Computed values

Pd3C (space group R-3c)
functional: DFT (LDA)
density of states within about 0.4 eV of the Fermi level: 0.426 states/eV per atom